Simulation summary

With DFT-PBEsol, we obtain for the (110) surface of NbFeCoSi (F-43m) (4.1 Å film) a net spin moment of 0.0 μB per atom.
Calculations on Pb4SeS3 (Pm-3m, cubic) with DFT-PBEsol yield an a-axis lattice constant of 5.961 Å.
With DFT-PBE, we obtain for the W(Mo) defect in MoN (Amm2, orthorhombic) (12.5% W-doped, under -3% (10-10) epitaxial strain) a DOS within ~0.4 eV of EF of 0.506 states/eV per atom.
With MACE-MPA-0 (machine-learned potential), we obtain for the (10-10) surface plane of Co2Cu (P-3m1, trigonal) (film thickness 6.4 Å) a surface energy γ of 2.2 J/m^2.
Calculations on the (010) surface plane of orthorhombic Ca2Ge (film thickness 7.2 Å) with DFT (LDA) (remark: doubtful: it includes the strain energy of another functional's geometry) yield a surface energy γ of 1.0 J/m^2.
Calculations on the (11-20) surface plane of Ga2NAs (P3m1, trigonal) (film thickness 7.3 Å) with PET-OMAD-S (machine-learned potential) yield a surface energy γ of 0.1 J/m^2.
With MEAM (force field), we obtain for the (110) surface plane of FeCoNi2 (P4mm, tetragonal) (film thickness 6.9 Å) a surface energy γ of 2.1 J/m^2.
With DFT-PBEsol, we obtain for the Sn(Sb) defect in Al3InSb4 (P-43m, cubic) (substitution level 1/16) (remark: doubtful) a substitution energy E_sub of 0.9 eV.